Al14P8Te9 in P21 was studied in r2SCAN, where its net magnetic moment μ equals 0.00 Bohr magnetons per atom. Within r2SCAN, B$_{2}$O$_{3}$ in P1, #1 is found to have a net magnetic moment μ of 0.00 Bohr magnetons per atom. Within r²SCAN+rVV10, BaY$_{2}$Hf$_{4}$S$_{12}$ in C2/m, #12 is found to have a net magnetic moment μ of 0.00 Bohr magnetons per atom. Ti$_{3}$Sn$_{12}$TeO$_{32}$ in Fmmm, #69 was studied in r²SCANh, where its net magnetic moment μ equals 0.00 Bohr magnetons per atom.